First-principles data

DD-RSH-CAM run on C5H10N10O2 (space group P-1, no. 2) finished: calculated band gap = 7.3 eV